DFT results

Boltzmann equation in PET-MAD, on a structure that the potential relaxed and DFT didn't gives La<sub>2</sub>O<sub>2</sub>S in #164 (temperature: 300) a mean lattice thermal conductivity at 300 K by the Boltzmann equation in a learned potential of 9.27 W/(m K), a lattice thermal conductivity in its best direction at 300 K by the Boltzmann equation in a learned potential of 9.86 W/(m K), a lattice thermal conductivity in its worst direction at 300 K by the Boltzmann equation in a learned potential of 8.10 W/(m K), a ratio of the best direction's lattice thermal conductivity to the worst's at 300 K by the Boltzmann equation in a learned potential of 1.22, a mean lattice thermal conductivity with one isotope of each element at 300 K by the Boltzmann equation in a learned potential of 9.30 W/(m K) and a mean width of the phonons, as a share of their frequency, at 300 K by the Boltzmann equation in a learned potential of 1.80 %. As measured, it has a thermal conductivity of 0.05 W/(cm K) (hexagonal, single crystal).
Boltzmann equation in PET-MAD, on a structure that the potential relaxed and DFT didn't gives YScO<sub>3</sub> in #62 (temperature: 300) a mean lattice thermal conductivity at 300 K by the Boltzmann equation in a learned potential of 4.47 W/(m K), a lattice thermal conductivity in its best direction at 300 K by the Boltzmann equation in a learned potential of 5.11 W/(m K), a lattice thermal conductivity in its worst direction at 300 K by the Boltzmann equation in a learned potential of 3.69 W/(m K), a ratio of the best direction's lattice thermal conductivity to the worst's at 300 K by the Boltzmann equation in a learned potential of 1.39, a mean lattice thermal conductivity with one isotope of each element at 300 K by the Boltzmann equation in a learned potential of 4.48 W/(m K) and a mean width of the phonons, as a share of their frequency, at 300 K by the Boltzmann equation in a learned potential of 2.70 %. In the lab, YScO3 (cubic sesquioxide, Ia-3) shows a thermal conductivity of 4.1 W/(m K) (single crystal, undoped).
Boltzmann equation in PET-OMat, on a structure that the potential relaxed and DFT didn't predicts that Ag<sub>2</sub>FeSnS<sub>4</sub> in #121 (temperature: 300) has a mean lattice thermal conductivity at 300 K by the Boltzmann equation in a learned potential of 1.53 W/(m K), a lattice thermal conductivity in its best direction at 300 K by the Boltzmann equation in a learned potential of 1.67 W/(m K), a lattice thermal conductivity in its worst direction at 300 K by the Boltzmann equation in a learned potential of 1.27 W/(m K), a ratio of the best direction's lattice thermal conductivity to the worst's at 300 K by the Boltzmann equation in a learned potential of 1.32, a mean lattice thermal conductivity with one isotope of each element at 300 K by the Boltzmann equation in a learned potential of 1.54 W/(m K) and a mean width of the phonons, as a share of their frequency, at 300 K by the Boltzmann equation in a learned potential of 4.27 %.
Boltzmann equation in PET-MAD, on a structure that the potential relaxed and DFT didn't predicts that SrSiO<sub>3</sub> in #166 (temperature: 300) has a mean lattice thermal conductivity at 300 K by the Boltzmann equation in a learned potential of 6.28 W/(m K), a lattice thermal conductivity in its best direction at 300 K by the Boltzmann equation in a learned potential of 6.99 W/(m K), a lattice thermal conductivity in its worst direction at 300 K by the Boltzmann equation in a learned potential of 5.93 W/(m K), a ratio of the best direction's lattice thermal conductivity to the worst's at 300 K by the Boltzmann equation in a learned potential of 1.18, a mean lattice thermal conductivity with one isotope of each element at 300 K by the Boltzmann equation in a learned potential of 6.32 W/(m K) and a mean width of the phonons, as a share of their frequency, at 300 K by the Boltzmann equation in a learned potential of 2.04 %.